We ran DFT (LDA) on a two-dimensional structure of Mo2S3Se (space group P21/m) (number of layers: 2) and found that its ionization potential is 5.94 eV.